Formula	Space group	System	Theory	Remark	Electronic DOS in a window of about ±0.2 eV centered on the Fermi energy [states/eV per atom]
NbWS4	No. 10	-	GFN1-xTB (tight binding)	-	0.634
EuZnIn	No. 44	(001) biaxial strain, ε = +0.8%	DFT-PBEsol	doubtful	1.731
titanium ditelluride (TiTe2)	No. 64	-	DFT (LDA)	-	0.521
Ca2Fe2Sn2C	No. 12	-	DFT-PBEsol	-	0.529